First-principles data

Q: What does DFT (r2SCAN) give for an O atom (bonded to 3 Ga; 3.09 Å from the defect) at an O vacancy with two H 4.0 and 5.8 Å away (charge +2; as one H on metal and a hydroxyl; the missing O was bonded to 3 Ga; the metals nearest to the vacant site are Ga at 2.1 Å, Ga at 2.2 Å, Ga at 2.6 Å, Ga at 2.8 Å and Ga at 3.0 Å) in amorphous In-Ga oxide (In:Ga = 1:5) (remark: not checked against measurements; a learned potential made the glass; includes a lasting rearrangement of the glass; without the cell's charged background, about 0.2 eV higher per unit of positive charge; with the core hole its sign may differ)?
A: The initial-state ΔBE(O 1s) vs. the O mean in the defect-free film is -0.20 eV and the defect-induced initial-state shift in the O 1s binding energy of the same atom is -0.24 eV.

Q: What does hybrid DFT (HSE06) give for a Rh substitutional on Y in rhombohedral YOF (remark: the carriers may be the host's own; a charge may not be stable)?
A: The lowest stable net charge is -4 e.

Task: estimate the ωB97M-V//r2SCAN+rVV10 with a CCSD(T) cluster correction result for the reaction O-H* + AlMe3 → O-AlMe2* + CH4 (first ligand exchange) on Si0.5Ge0.5(100), each dimer Si-OH/Ge-H, with the orientation alternating between the two sides of the row (lateral cell area of 1.22 nm²) (remark: r2SCAN+rVV10 missed its lab check on barriers; one random arrangement of the alloy).
Answer: ΔE‡ (from the adsorbed state) 0.78 eV, saddle-point energy relative to the separated reactants -0.67 eV and activation energy of the reverse reaction starting from the adsorbed products 1.68 eV

Q: What does DFT (r2SCAN) give for a Ga atom (bonded to 4 O; 3.69 Å from the defect) at interstitial H (charge -1; as a hydroxyl; nearest metals Ga at 2.5 Å, Ga at 2.8 Å, Ga at 2.8 Å, Ga at 2.8 Å and Zn at 3.2 Å) in amorphous gallium-zinc oxide (5:1 Ga:Zn) (remark: such values missed their lab check; a learned potential made the glass; metals trap two of the electrons)?
A: The nuclear quadrupole coupling constant C_Q of ⁷¹Ga is 26.7 MHz and the EFG tensor asymmetry is 0.16.

Task: estimate the LC-ωPBE-D3(BJ)/SMD//B3LYP-D4 result for the aqueous oxidation of the Si-Ge bond of Si(OH)2F-GeH3 (a cluster model of SiGe) by HO2⁻ (3 further explicit waters, etchant at 1 mol/L, multistep oxidation) (remark: this method missed its lab check; the change with temperature is unreliable; the vibrations don't confirm a saddle; ωB97M-V's barriers for Ge and SiGe are far above those from measured etch rates).
Answer: log10(k_Eyring/s⁻¹) per bond at 80 °C with 1 mol/L etchant 5.4

Task: estimate the r2SCAN+rVV10 result for a loss peak (mostly the rock of CH3 bonded to C) in the infrared difference spectrum (after less before, reacting groups only, field normal to the surface, 20 cm-1 line width) of the step ZnEt* → Zn* + Et* (earlier: ZnEt2 dissociates at its bond to Et) on Ir(111) (clean) (A_cell = 1.0 nm²) (remark: such values missed their lab check in r2SCAN+rVV10; noisy force constants; the product may have lower forms).
Answer: ω_harm 1135 cm⁻¹

Q: What does r2SCAN+rVV10 give for a free-standing slab model of the anatase (I41/amd) TiO2 (110) surface containing 12 cation layers (after adsorption of 3 H2O per 25 Å² on each of the two surfaces) (remark: not checked against measurements; some molecules are loosely bound and turn easily; sensitive to the arrangement of H)?
A: The interlayer spacing between cation layers 1 and 2 (numbered from the surface with the higher vacuum level) is 1.317 Å, the interlayer spacing between cation layers 2 and 3 (numbered from the surface with the higher vacuum level) is 1.349 Å, the interlayer spacing between cation layers 3 and 4 (numbered from the surface with the higher vacuum level) is 1.328 Å, the interlayer spacing between cation layers 4 and 5 (numbered from the surface with the higher vacuum level) is 1.340 Å, the interlayer spacing between cation layers 5 and 6 (numbered from the surface with the higher vacuum level) is 1.327 Å and the interlayer spacing between cation layers 6 and 7 (numbered from the surface with the higher vacuum level) is 1.343 Å.

Task: estimate the DFT (r2SCAN) result for an In atom (bonded to 6 O and 1 H; to 6 O without the defect; 2.23 Å from the defect) at interstitial H (charge -1; as H on metal; nearest metals In at 1.7 Å, In at 2.2 Å, In at 2.6 Å, In at 2.8 Å and In at 2.9 Å) in amorphous In2O3 (remark: not checked against measurements; a learned potential made the glass; usually not the lowest form at this charge; without the cell's charged background, about 0.2 eV higher per unit of positive charge; with the core hole its sign may differ).
Answer: initial-state ΔBE(In 1s) vs. the In mean in the defect-free film 0.17 eV and defect-induced initial-state shift in the In 1s binding energy of the same atom 0.10 eV